crystal; case; method; remark; quadrupole coupling C_Q of ¹⁷O [MHz]
a-InGaZnO₄ obtained at a quenching rate of 270 K ps⁻¹; O atom (bonded to 3 In and 2 Zn at 2.08 to 2.43 Å), undefected host, quenched structure no. 7; HSE06 on r²SCAN geometries; "such values missed their lab check; a learned potential made the glass"; 1.84